Simulation summary

monoclinic CoRu (space group C2/m), under uniaxial strain of +0.75% in the [010] direction | MACE-MPA-0 (machine-learned potential) | volume 12.4 Å3/atom
Cs2AgVO4 (space group Cmc21) | PBE+U | length of lattice vector a 6.271 angstrom | unit cell dimension b 13.22 angstrom | c 8.497 angstrom